(110) cleavage through a layer of substitutional Sb on Fe sites in iron (Im-3m) (4.55 Sb atoms/nm² (1 per 4 primitive surface cells), charge-neutral supercell, cleaved between atomic layers 1.97 Å apart) was studied in RPBE on rescaled PBEsol geometries (remark: the same calculation in PBEsol missed its lab check), where its change in relaxed ideal work of fracture per Sb atom (energy at the new surface minus that in the bulk, negative if embrittling) equals -2.29 eV and its relaxed (W_sep − W_sep,pure)/W_sep,pure equals -35.9 %.